Calculated properties

[DFT (r2SCAN)] TlLa3O6 [Ia-3]: volume = 17.6 A^3/atom
[r2SCAN+U] GaV2O5 [P-1]: calculated band gap = 0.12 eV
[r2SCAN+rVV10] Ba2Ca2As2O [I4/mmm]: net magnetic moment μ = 0.00 Bohr magnetons per atom
[DFT (r2SCAN)] (310) Nb3Al2 surface [P4/mbm]: E_surf = 2.37 J m-2
[r2SCAN+rVV10] RbSrCl3 [Pm-3m], (210) surface (remark: perhaps lowered by a distortion): E_surf = 0.26 J m-2
[DFT (r2SCAN)] (101) Ni2GeP surface [Pbcm], spin polarisation off: work function φ = 5.04 eV
[r2SCAN+rVV10] Mg3TeSe2 [Cc]: calculated band gap = 2.95 eV
[DFT (r2SCAN)] (110) orthorhombic CaCl2 surface [Pnnm]: E_surf = 0.28 J m-2
[hybrid DFT (HSE06)] ordered In0.25Al0.75N [Cm]: calculated direct band gap = 3.50 eV
[DFT (r2SCAN)] Y2MoO6 [P42/mnm]: shear modulus μ = 69 GPa, Young modulus = 184 GPa
[r2SCAN+DMFT at 600 K with a fixed double counting, paramagnetic] TiNb2C2 [R-3m], double counting: fixed, bands: r2scan, kelvin: 600: DMFT spectral gap in the paramagnetic state = 0.0 eV, DMFT mass enhancement = 1.07, γ_DMFT per f.u. = 3.3 mJ/(mol K²), long-time μ_loc (DMFT) = 0.04 Bohr magnetons, DMFT local moment μ_loc (instantaneous) = 1.658 Bohr magnetons
[the RPA on the bulk modulus (on r2SCAN's orbitals)] Zn4BeS5 [I-4]: bulk modulus in the random-phase approximation = 82.5 GPa
[PBEsol+DMFT at 600 K, paramagnetic] spinel CoGa2O4: maximum root-mean-square z component of the instantaneous local moment in DMFT = 2.90 Bohr magnetons, maximum persistent local moment μ_loc (one Cartesian component, paramagnetic DMFT) = 2.87 Bohr magnetons, DMFT band gap in the paramagnetic phase = 3.95 eV; vs experimental value: optical gap = 3.55 eV (spinel, single crystal, ellipsometry)
[DFT (r2SCAN)] RbCaPO4 [P21/m]: heat of formation = -2.85 eV atom⁻¹
[DFT (r2SCAN)] Ca3CdO4 [Cmmm]: volume = 13.5 A^3/atom
[DFT (r2SCAN)] ordered Hf0.25Ti0.75N [Cmmm]: mass density = 7.80 g/cm³, energy above the convex hull of competing phases = 31 meV atom⁻¹, atomisation energy per atom = 6.85 eV atom⁻¹, density of states at the Fermi energy = 0.41 per eV per atom
[r2SCAN+rVV10] Li2AcIn [Fm-3m]: calculated band gap = 0.00 eV
[DFT (r2SCAN)] Sc2Pd [Fd-3m]: volume = 20.1 A^3/atom
[DFT (r2SCAN)] BeAl2SiN4 [Pc]: shear modulus μ = 152 GPa, Young modulus = 368 GPa
[DFT (r2SCAN)] KGeH2 [P1]: compression modulus = 14 GPa
[DFT (r2SCAN)] Ti3Mn2Rh [P4/mmm]: shear modulus μ = 68 GPa, Young modulus = 178 GPa
[r2SCAN+rVV10] Pd(AsF6)2 [P-1]: shear modulus μ = 16 GPa, Young modulus = 40 GPa
[r2SCAN+rVV10] (210) Cs2MoI6 surface [Fm-3m]: work function φ = 5.46 eV
[DFT (r2SCAN)] LaRuSi [P4/nmm]: heat of formation = -0.85 eV atom⁻¹
[r2SCANh] Sr2MnZrO6 [Fm-3m]: net magnetic moment μ = 0.00 Bohr magnetons per atom
[DFT (r2SCAN)] Ta2Mn3Ru [P63/mmc]: volume = 14.3 A^3/atom
[DFT (r2SCAN)] (210) Ti3Zn2N surface [P4132]: work function φ = 3.69 eV
[DFT (r2SCAN)] ordered Hg0.25Zn0.75Te [Pmn21]: volume = 30.1 A^3/atom
[DFT (r2SCAN)] LaCuNb2O7 [I-4m2]: volume = 13.2 A^3/atom
[r2SCAN+rVV10] (201) In2GeI8 surface [C2/m]: E_surf = 0.15 J m-2
[r2SCAN+rVV10] LaNiRhIn [Pmma]: heat of formation = -0.58 eV atom⁻¹
[DFT (r2SCAN)] Dy5Co19P12 [P-62m] (remark: 4f moments left out): net magnetic moment μ = 0.25 Bohr magnetons per atom